Simulation summary

When Mg14InBi (P-6m2) is calculated with v2-sregTM, the electronic density of states near the Fermi level (within about 0.4 eV) is 0.423 states/eV per atom.
We ran r2SCAN on the point defect Cl_{O} (next to 4 Ga) in Ga5CuO8 (F-43m, #216) (1 out of 16) and found that its electronic density of states near the Fermi level (within about 0.4 eV) is 0.108 states/eV per atom, its net spin magnetisation per cell is 0.000 Bohr magnetons and its highest spin magnetic moment among all atomic sites is 0.000 Bohr magnetons.
When W4Ta2CN5 (P3m1, #156) is calculated with TM, the electronic density of states near the Fermi level (within about 0.4 eV) is 0.340 states/eV per atom.
When the point defect Zr_{Y} in AlSc2YC (P4/mmm, #123) (1 out of 8) is calculated with r²SCAN+SOC (remark: doubtful: the average over energy may be far from the value at the Fermi level itself, and can even change the other way), the electronic density of states near the Fermi level (within about 0.4 eV) is 0.265 states/eV per atom.
When a neutral Hf vacancy (site 1 of 2) in Hf2Zr2TiN5 (I4mm) (50-atom cell) is calculated with HSE06, the electronic density of states near the Fermi level (within about 0.4 eV) is 0.273 states/eV per atom.
We ran r2SCAN on Hf substituting for Ti in Ti2AlSn (P4/mmm) (1 in 16) and found that its electronic density of states near the Fermi level (within about 0.4 eV) is 0.663 states/eV per atom.
When the neutral point defect O_{i} in Pd5Si (Cmcm, #63) (supercell of 36 atoms) is calculated with r2SCAN, the electronic density of states near the Fermi level (within about 0.4 eV) is 0.643 states/eV per atom.
We ran MS1 on the neutral point defect V_{Fe} in FeTaAs (Pnma, #62) (supercell of 24 atoms) and found that its electronic density of states near the Fermi level (within about 0.4 eV) is 0.544 states/eV per atom.